Li4Cd2SnGeS8 (Pm), under 0.5 GPa by DFT-r2SCAN -> lattice constant a 6.443 Å, lattice constant b 7.865 Å, lattice constant c 6.886 Å, density 3.333 g/cm³, mean distance to the nearest neighbour 2.357 Å